Simulation summary

Calculations on self-trapped holes (a peroxide at charge +2) in amorphous InGaZnO4 (cooled at 270 K/ps) (atoms within a few Å of an O site at the top of the valence band, original bond lengths to Zn of 1.94, 1.99 and 2.00 Å and to In of 2.22 Å, E_F at E_C, against the perfect film) with DD-PBE0 (remark: a learned potential made the glass; not checked against measurements, and a related check on crystals missed; one site in one model) yield a formation energy of the defect in the +2 charge state of 3.38 eV.
With rev-vdW-DF2//r2SCAN+rVV10, we obtain for the reaction N-Ta(NMe2)4* + H → N-Ta(NMe2)3(NMeCH2)* + H2 (hydrogen abstraction by a radical; following N-H* + Ta(NMe2)5 → N-Ta(NMe2)4* + HNMe2; the grafted Ta is bonded to one N of the surface) on θ-TaN(0001) with 1 ML NH on the bulk-continuation N sites (cell cross-section 0.89 nm² parallel to the surface) (remark: not checked against measurements; its electronic state is in doubt) an E_a (relative to the adsorbed state) of -0.02 eV, an E_TS − E(separated reactants) of -0.21 eV, a ΔE‡_rev (adsorbed products) of 0.93 eV and an overall reaction barrier, maximum energy rise from any state to a subsequent state, including product desorption of 0.07 eV.
Calculations on Mo on Zn's site in wurtzite ZnO (P63mc) (charge +3, spin 1/2, about Cs symmetry, nucleus: O with 1 Mo at 1.79 Å and 2 Zn at 2.13 to 2.14 Å, 1.79 Å from the atom with the most spin) with HSE06 yield a ¹⁷O principal hyperfine coupling constant (smallest in magnitude) of 0.37 MHz, a principal component of A(¹⁷O) with the second-largest magnitude of 2.92 MHz, a ¹⁷O principal hyperfine coupling constant (largest in magnitude) of 7.65 MHz and a core spin-polarisation contribution to A_iso(¹⁷O) of -4.30 MHz.
With RPBE ΔSCF on r2SCAN+rVV10 geometries, we obtain for a C atom (bonded to H, 2 C and Ru; one of 5 alike) of intact adsorbed RuCp2 on clean Ru(0001) (0.99 nm⁻² coverage) (remark: its lab check passed, but had no case like this; partly dissociated, with a bond stretched by over 18%; a charge-transfer final state, so the main line may lie higher) a C 1s binding energy (referenced to the Fermi level, calibrated to one measured line) of 284.79 eV.
Calculations on a surface Pd atom (bonded to 9 Pd, and to 2 C of the adsorbate; 0.1 Å above the adsorbate-free surface's top heavy atom; one of 2 alike) beside intact adsorbed aniline on clean Pd(111) (0.95 nm⁻² coverage) with PBEsol ΔSCF on r2SCAN+rVV10 geometries (remark: its lab check passed, but had no case like this) yield a Pd 3d5/2 binding energy (referenced to the Fermi level, calibrated to one measured line) of 335.63 eV and an E_B(Pd 3d5/2) − E_B(substrate Pd 3d5/2) of 0.55 eV.
With rev-vdW-DF2, we obtain for the band of the symmetric Mo-O stretch of O bonded to Ir and Mo (one mode per cell) at the reacting site after the step MoO2Cl2 → MoO2Cl* + Cl* on bare Ir(111) (1.0 nm² cell) (remark: the product may have lower forms) a d_avg of the bonds involved in the stretching mode of 1.779 Å.
With LAK on r2SCAN geometries, we obtain for a Zn atom (neighbours O at 1.96, 1.97 and 1.98 Å; H at 1.64 Å; nearest metal Zn at 2.73 Å; 1.64 Å from the defect) at an O vacancy holding two H (charge 0; as two H on metals; the missing O was bonded to 1 Ga and 3 Zn; nearest metals Zn at 1.9 Å, Zn at 2.0 Å, Zn at 2.5 Å, Ga at 3.2 Å and Zn at 3.3 Å) in amorphous In-Ga-Zn oxide (In:Ga:Zn = 2:1:3) (remark: such values missed their lab check; a learned potential made the glass) a ⁶⁷Zn quadrupole coupling constant (C_Q) of -10.5 MHz and a η (EFG) of 0.69.
With transition-state theory on HSE06-D3(BJ)//r2SCAN+rVV10 with a ωB97M-V cluster correction, we obtain for the etch step (*Ge)GeH2(OH) → *GeH + GeH(OH)(g) (GeH(OH) leaving) on Ge(111) with a single hydrogen atom chemisorbed on each first-layer germanium atom (computational cell spanning 1.25 nm² in the surface plane) (remark: r2SCAN+rVV10 missed its lab check on barriers) a log₁₀[k(25 °C)/s⁻¹] for the barrier-crossing step of -17.3, a log₁₀[k(250 °C)/s⁻¹] for the barrier-crossing step of -3.8 and a log₁₀[k(600 °C)/s⁻¹] for the barrier-crossing step of 3.5.